Calculated properties

| Crystal | Case | Method | Remark | Highest temperature of the ALD window (scanned from 50 to 400 °C) [°C] |
|---|---|---|---|---|
| thermal ALD of Rh on Rh(100) from RhCp(CO)2, then O2 | doses: 10 Pa for 2 s then 100 Pa for 10 s, with 5 s purges | a mean-field microkinetic model on optB88-vdW//rev-vdW-DF2 (worse than guessing on published processes) | this model missed its lab check; the precursor already loosens a ligand as it lands; the model has no sink for the precursor's carbon, so any that stays limits growth; no sign that the precursor is stable; saturation is unsure, as dense layers rebuild the surface | 400 |